First-principles data

We ran PBEsol on HSE06 geometries on Pd on Al's site in wurtzite AlN (P63mc) (charge 0, spin 3/2, about C3v symmetry, nucleus: Pd with 4 N at 2.08 to 2.10 Å, part of the defect and with the most spin) (remark: transition-metal guests' couplings missed their lab check; the orbital term is left out, and may be large) and found that its axial ¹⁰⁵Pd hyperfine coupling b (A∥ = a + 2b) is 1.29 MHz.